Q: What does DD-PBE0 on HSE06 geometries give for a missing N atom next to a substitutional C impurity at the N site in h-boron nitride [P6_3/mmc] (at the measured lattice, charge +1, spin 1/2, about Cs symmetry, nucleus: B with 2 N at 1.43 to 1.44 Å and 1 C at 1.51 Å, 1.51 Å from the atom with the most spin)?
A: The a_iso(¹¹B) is -20.3 MHz, the dipolar hyperfine coupling T of ¹¹B (A∥ = a_iso + 2T) is -1.77 MHz, the boron-11 quadrupole coupling constant (QCC) is 4.20 MHz and the Voronoi spin population of the atom is 0.027 electrons.